Calculated properties

Al3InN6Sc2 [P31m] was studied in optB88-vdW, where its formation energy referenced to the P3m1 phases of InAlN2 and ScAlN2 equals 0.829 meV per atom.